DFT results

Compound & Symmetry & Case & Functional & Remark & Result \\
\hline
MgGa2SiAs4 & I-42m & (102) surface & DFT (r2SCAN) & on (102), next to As and Ga & r2SCAN H$_2$* dissociation barrier 0.47 eV; r2SCAN activation energy for H$_2$ dissociation from the gas phase 0.379 eV; DFT-r2SCAN energy of side-by-side H$_2$ dissociation products -0.32 eV; r2SCAN saddle-point energy for H$_2$ dissociation 0.38 eV \\
rock-salt HfC & Fm-3m & (100) surface & DFT (r2SCAN) & on (100), next to C and Hf & r2SCAN H$_2$* dissociation barrier 0.63 eV; r2SCAN activation energy for H$_2$ dissociation from the gas phase 0.49 eV; DFT-r2SCAN energy of side-by-side H$_2$ dissociation products 0.28 eV; r2SCAN saddle-point energy for H$_2$ dissociation 0.49 eV \\
MgSc$_5$N$_6$ (10$\bar{1}$) surface & No. 12 & - & DFT (r2SCAN) & on (10−1), next to N and Sc & r2SCAN H$_2$* dissociation barrier 0.57 eV; r2SCAN activation energy for H$_2$ dissociation from the gas phase 0.499 eV; r2SCAN saddle-point energy for H$_2$ dissociation 0.50 eV \\
ordered ZnSe$_{0.875}$S$_{0.125}$ (110) surface & No. 216 & - & DFT (r2SCAN) & on the Zn4Se3S side of (110), next to S and Zn & r2SCAN H$_2$* dissociation barrier 1.30 eV; r2SCAN activation energy for H$_2$ dissociation from the gas phase 1.241 eV; DFT-r2SCAN energy of side-by-side H$_2$ dissociation products 0.96 eV; r2SCAN saddle-point energy for H$_2$ dissociation 1.24 eV \\
Gd$_2$Al$_3$Si$_4$ (101) surface & No. 64 & - & DFT (r2SCAN) & on (101), next to Gd and Si & r2SCAN H$_2$* dissociation barrier 0.43 eV; r2SCAN activation energy for H$_2$ dissociation from the gas phase 0.257 eV; r2SCAN saddle-point energy for H$_2$ dissociation 0.26 eV \\
ScIn (110) surface & No. 123 & - & DFT (r2SCAN) & on (110), next to Sc & r2SCAN H$_2$* dissociation barrier 0.50 eV; r2SCAN activation energy for H$_2$ dissociation from the gas phase 0.277 eV; r2SCAN saddle-point energy for H$_2$ dissociation 0.28 eV \\
Ni$_4$Ga$_3$Si (21$\bar{3}$1) surface & No. 146 & - & DFT (r2SCAN) & on the NiGa side of (21−31), next to Ni & r2SCAN H$_2$* dissociation barrier 0.12 eV; DFT-r2SCAN energy of side-by-side H$_2$ dissociation products -0.52 eV; r2SCAN saddle-point energy for H$_2$ dissociation -0.36 eV \\
Sc$_2$GaAs (111) surface & No. 63 & - & DFT (r2SCAN) & on (111), next to Sc & r2SCAN H$_2$* dissociation barrier 0.27 eV; r2SCAN saddle-point energy for H$_2$ dissociation -0.01 eV \\
perovskite CaRuO$_3$ (010) surface & - & - & DFT (r2SCAN) & on the CaO side of (010), nearest to Ca and O & r2SCAN H$_2$* dissociation barrier 0.14 eV; r2SCAN activation energy for H$_2$ dissociation from the gas phase 0.021 eV; r2SCAN saddle-point energy for H$_2$ dissociation 0.02 eV \\
Ce2SeS & P4/mmm, No. 123 & (110) slab & DFT (r2SCAN) & on (110), next to Ce & r2SCAN H$_2$* dissociation barrier 0.85 eV; r2SCAN activation energy for H$_2$ dissociation from the gas phase 0.627 eV; DFT-r2SCAN energy of side-by-side H$_2$ dissociation products 0.14 eV; r2SCAN saddle-point energy for H$_2$ dissociation 0.63 eV \\
Ta11Al4 & P2/m & (10-1) surface & DFT (r2SCAN) & on the Ta3Al side of (10−1), next to Ta & r2SCAN H$_2$* dissociation barrier 0.00 eV; DFT-r2SCAN energy of side-by-side H$_2$ dissociation products -2.16 eV \\
Fe2Co2Al & R-3m & (01-15) surface & DFT (r2SCAN) & on (01−15), next to Fe & r2SCAN H$_2$* dissociation barrier 0.08 eV; r2SCAN saddle-point energy for H$_2$ dissociation -0.13 eV \\
Hf$_5$MnZn$_4$ (001) surface & No. 123 & - & DFT (r2SCAN) & on the Hf side of (001), next to Hf & r2SCAN H$_2$* dissociation barrier 0.20 eV; r2SCAN activation energy for H$_2$ dissociation from the gas phase 0.009 eV; DFT-r2SCAN energy of side-by-side H$_2$ dissociation products -1.43 eV; r2SCAN saddle-point energy for H$_2$ dissociation 0.01 eV \\
Ti3ZnO & Cmcm & (130) surface & DFT (r2SCAN) & on (130), next to Ti & r2SCAN H$_2$* dissociation barrier 0.18 eV; r2SCAN saddle-point energy for H$_2$ dissociation -0.34 eV \\
Sc$_4$HfN$_5$ (110) surface & No. 139 & - & DFT (r2SCAN) & on (110), next to Hf and N & r2SCAN H$_2$* dissociation barrier 0.49 eV; r2SCAN activation energy for H$_2$ dissociation from the gas phase 0.347 eV; DFT-r2SCAN energy of side-by-side H$_2$ dissociation products -0.12 eV; r2SCAN saddle-point energy for H$_2$ dissociation 0.35 eV \\
MgZnTeSe & R3m & (11-20) surface & DFT (r2SCAN) & on (11−20), next to Te and Zn & r2SCAN H$_2$* dissociation barrier 1.40 eV; r2SCAN activation energy for H$_2$ dissociation from the gas phase 1.277 eV; DFT-r2SCAN energy of side-by-side H$_2$ dissociation products 1.17 eV; r2SCAN saddle-point energy for H$_2$ dissociation 1.28 eV \\
CaZnBi2 & I4/mmm & (105) surface & DFT (r2SCAN) & on the Bi side of (105), next to Bi and Ca & r2SCAN H$_2$* dissociation barrier 0.77 eV; r2SCAN activation energy for H$_2$ dissociation from the gas phase 0.649 eV; DFT-r2SCAN energy of side-by-side H$_2$ dissociation products 0.42 eV; r2SCAN saddle-point energy for H$_2$ dissociation 0.65 eV \\
HfGaGe (010) surface & No. 63 & - & DFT (r2SCAN) & on (010), next to Hf & r2SCAN H$_2$* dissociation barrier 0.90 eV; r2SCAN activation energy for H$_2$ dissociation from the gas phase 0.617 eV; r2SCAN saddle-point energy for H$_2$ dissociation 0.62 eV \\
scheelite-type BaWO4 & I41/a & (001) surface & DFT (r2SCAN) & on (001), next to Ba, O and W & r2SCAN H$_2$* dissociation barrier 1.49 eV; r2SCAN activation energy for H$_2$ dissociation from the gas phase 1.412 eV; r2SCAN saddle-point energy for H$_2$ dissociation 1.41 eV \\
Sr$_2$Fe$_2$Ge$_2$N (001) surface & No. 12 & - & DFT (r2SCAN) & on (001), next to Ge and Sr & r2SCAN H$_2$* dissociation barrier 0.59 eV; r2SCAN activation energy for H$_2$ dissociation from the gas phase 0.476 eV; DFT-r2SCAN energy of side-by-side H$_2$ dissociation products 0.42 eV; r2SCAN saddle-point energy for H$_2$ dissociation 0.48 eV \\
LaMg$_5$Zn$_2$ (103) surface & No. 71 & - & DFT (r2SCAN) & on (103), next to La, Mg and Zn & r2SCAN H$_2$* dissociation barrier 0.23 eV; r2SCAN activation energy for H$_2$ dissociation from the gas phase 0.101 eV; DFT-r2SCAN energy of side-by-side H$_2$ dissociation products -0.79 eV; r2SCAN saddle-point energy for H$_2$ dissociation 0.10 eV \\
CaCu2O3 & Pmmn & (110) surface & DFT (r2SCAN) & on (110), next to Cu and O & r2SCAN H$_2$* dissociation barrier 0.59 eV; r2SCAN activation energy for H$_2$ dissociation from the gas phase 0.457 eV; r2SCAN saddle-point energy for H$_2$ dissociation 0.46 eV \\
Y$_8$Rh$_5$C$_{12}$ (201) surface & No. 12 & - & DFT (r2SCAN) & on the Y side of (201), next to Y & r2SCAN H$_2$* dissociation barrier 0.04 eV; DFT-r2SCAN energy of side-by-side H$_2$ dissociation products -1.33 eV; r2SCAN saddle-point energy for H$_2$ dissociation -0.21 eV \\
Fe3Co4 & I4/mmm & (110) surface & DFT (r2SCAN) & on (110), next to Fe & r2SCAN H$_2$* dissociation barrier 0.13 eV; r2SCAN saddle-point energy for H$_2$ dissociation 0.01 eV \\